Simulation summary

compound, symmetry, case, theory, surface energy [J/m2]
Nb2C, Pnma, (212) surface, r²SCAN, 3.06